Ti5Al2C3 (R-3m), -1% uniaxial strain along [11-20]; PET-OMAD-S (machine-learned potential); mean atomic volume 12.8 Å³ per atom